{"formula": "trigonal C2Ge2Si3Sn", "sg": "P3m1, No. 156", "case": "V_{Si}^{0} defect (site 6 of 6), pure-element reservoirs, 48-atom supercell", "xc": "DFT-LDA", "remark": "doubtful: it includes the strain energy of another functional's geometry", "E_form [eV]": 1.7}
{"formula": "monoclinic Ga5P4Sb", "sg": "Cm, No. 8", "case": "Sb_{Ga}^{0} defect (site 4 of 5), pure-element reservoirs, 30-atom supercell", "xc": "DFT (PBEsol)", "E_form [eV]": 2.5}
{"formula": "tetragonal Pd12Ti3Y", "sg": "P4/mmm, No. 123", "case": "Pd_{Ti}^{0} defect (site 1 of 2), pure-element reservoirs, 32-atom supercell", "xc": "r2SCAN meta-GGA", "E_form [eV]": 2.6}
{"formula": "Ca2Pd3Ag", "sg": "R-3m", "case": "neutral Ag-on-Pd antisite, 24-atom cell, from the pure elements", "xc": "vdW-DF2", "remark": "doubtful: it includes the strain energy of another functional's geometry", "E_form [eV]": 0.9}